Q: What does DFT-LDA give for ordered Cs₁.₅Rb₀.₅N₃Cl in No. 75 (remark: doubtful)?
A: The hole conductivity effective mass (directional harmonic mean) is 2.163 m_e.

Q: What does r²SCAN give for CaTlSbBr₂F₄ in No. 5 (remark: doubtful)?
A: The hole conductivity effective mass (directional harmonic mean) is 1.021 m_e.

Q: What does AM05 give for NaScCu₂Cl₆ in No. 148 (remark: doubtful)?
A: The hole conductivity effective mass (directional harmonic mean) is 2.887 m_e.

Q: What does r2SCAN+SOC give for Y₂BiSbS₆ in No. 6 (remark: doubtful)?
A: The hole conductivity effective mass (directional harmonic mean) is 0.760 m_e.

Task: estimate the r2SCAN+rVV10 result for MgGa₂Se₄ in No. 166.
Answer: hole conductivity effective mass (directional harmonic mean) 0.678 m_e

Task: estimate the GGA-PBEsol result for CsRbSc2O4 in P-6m2.
Answer: hole conductivity effective mass (directional harmonic mean) 1.254 m_e, GH 57.73 GPa, Hill-averaged Young's modulus 146.1 GPa, elastic modulus C11 222.3 GPa and elastic modulus C12 68.69 GPa

Task: estimate the r²SCAN result for Ca2SnS3 in P-3m1.
Answer: hole conductivity effective mass (directional harmonic mean) 0.462 m_e

Task: estimate the GGA-PBEsol result for NaICl2 in R-3m.
Answer: hole conductivity effective mass (directional harmonic mean) 1.484 m_e

Task: estimate the r2SCAN+D3(BJ) result for In2Ga2TeSeS2 in Cm.
Answer: hole conductivity effective mass (directional harmonic mean) 0.330 m_e, highest Γ-point phonon frequency of the simulation cell 326.2 cm-1 and Ga₄TeSeS₂–In₄TeSeS₂ mixing energy (Cm endmembers as reference) 9.828 meV/atom

Task: estimate the mBJ result for CuAgHgSiTe₄ in No. 82.
Answer: hole conductivity effective mass (directional harmonic mean) 0.221 m_e

Task: estimate the r2SCAN+D4 result for BaSiP₂O₈ in No. 12 (remark: doubtful).
Answer: hole conductivity effective mass (directional harmonic mean) 2.136 m_e

Q: What does r²SCAN give for SnGeSe4 in P-42c?
A: The hole conductivity effective mass (directional harmonic mean) is 0.431 m_e, the GH is 10.70 GPa, the Hill-averaged Young's modulus is 27.87 GPa, the elastic modulus C11 is 38.03 GPa, the elastic modulus C12 is 6.95 GPa and the elastic modulus C13 is 23.92 GPa.